First-principles data

Pd₄Pt₄Sb (I4/mmm); r²SCAN; reflectivity at 450 nm 62 %; reflectivity at 550 nm 67 %; reflectivity at 633 nm 68 %; reflectivity at 650 nm 68 %
Ba₃Mn₂IrO₉ (R3̄m); HSE06; calculated smallest valence-to-conduction band separation at the same k-point 1.65 eV
LiSr₂AgO₄ (P4/mmm); HSE06; calculated smallest valence-to-conduction band separation at the same k-point 2.32 eV; calculated electronic band gap E_g with SOC included 2.22 eV
BiCl₂F (Immm); r2SCAN+rVV10 shifted to the HSE06 gap; direct-transition absorption onset at α = 1 × 10⁴ cm⁻¹ 4.07 eV; calculated absorption onset relative to the band gap 0.41 eV; direct-transition absorption onset at α = 10 × 10⁴ cm⁻¹ 4.32 eV; direct-transition absorption coefficient α(589 nm) 0.00 per μm; ideal solar conversion efficiency of a 0.5 micron thick PV cell without phonon-assisted absorption 0.0 %
cesium hexafluoroantimonate (CsSbF₆) (R3̄); HSE06; calculated smallest valence-to-conduction band separation at the same k-point 7.93 eV; calculated electronic band gap E_g with SOC included 7.83 eV; calculated lowest direct energy gap with spin–orbit effects 7.93 eV
L10 Ni2FeGa (I4/mmm); r²SCAN; per-atom electron population of the occupied Ga(4p) states 2.9; occupied Ga 4p band centre relative to E_F -4.32 eV
CsGdBeF6 (P21/m); r²SCAN; effective mass of holes in the b direction 36 m_0; hole mass 10° off the a-axis 38 m_0
KLiCuF₆ (C2/m); r²SCAN; absolute value of eQV_zz/h at the copper nucleus 19.6 MHz; maximum copper nuclear quadrupole resonance (NQR) frequency 9.80 MHz
Co2RuAl3 (P4/mmm); r²SCAN (remark: metallic, and in good metals electrons carry most of the heat); κ_e (Wiedemann–Franz, 300 K) 110 W/m-K; Pugh ratio (K/G) 1.44; longitudinal speed of sound 7.19 km s⁻¹; shear sound velocity 4.32 km s⁻¹; average sound velocity 4.78 km s⁻¹; θ_D 620 K; minimum lattice thermal conductivity κ_min 1.7 W/m-K
CaSc₃Pt₄ (P4/mmm); r²SCAN; atomic volume 18.6 Å3/atom
Ti₄N₃S (P6₃/mmc); r²SCAN; width of the energy range where the principal components of Re ε differ in sign 0.00 eV; interband ε_2 averaged over 800–2500 nm 48
Th₄BTe₂Se (P2/m); r2SCAN+rVV10; calculated electronic band gap E_g with SOC included 0.00 eV
samarium metaphosphate (SmP₃O₉) (C222₁); r²SCAN; NN P–O separation 1.48 Å; NN Sm–O separation 2.34 Å
SmCoC₂ (Amm2); r²SCAN; absorption cross section per unit volume of a small sphere in water from 400 to 700 nm 13 μm²/μm³; absorption cross section per unit volume of a small sphere in water from 700 to 1350 nm 7.6 μm²/μm³
BaCu2Zn3 (P6/mmm); r²SCAN; formation energy per atom -0.10 eV per atom
C13H14N2O4 (P21); r2SCAN+rVV10; atomic volume 8.6 Å3/atom